Simulation summary

amorphous InGaZnO4 quenched at 3 K/ps, Zn atom (neighbours O at 1.85, 1.90 and 2.02 Å; H at 1.66 Å; nearest metal Zn at 2.81 Å; 1.62 Å from the defect) at an O vacancy holding one H (charge -1; as H on metal; the missing O was bonded to 1 In, 1 Ga and 2 Zn; nearest metals Zn at 1.6 Å, Zn at 1.9 Å, Ga at 2.2 Å, In at 2.6 Å and Ga at 3.0 Å) by HSE06 on r²SCAN geometries (remark: such values missed their lab check; a learned potential made the glass; metals trap two of the electrons, and in HSE06 such forms are almost never as stable as charge +1) -> QCC C_Q for Zn-67 -28.4 MHz, η (EFG) 0.29